First-principles data

A surface O atom (bonded to 3 Hf, and to Hf of the adsorbate; 3.7 Å below the adsorbate-free surface's top heavy atom; one of 2 alike) beside intact adsorbed HfF4 on amorphous HfO2 surface at a coverage of 6.7 OH per nm² (at a coverage of 0.84/nm²) was studied in r2SCAN+rVV10 (remark: one small patch, and a learned potential made the glass), where its minimum O–Hf bond length equals 2.08 angstrom, its longest O-Hf bond distance equals 2.39 angstrom and its bond length between surface O and adsorbate Hf equals 2.16 angstrom.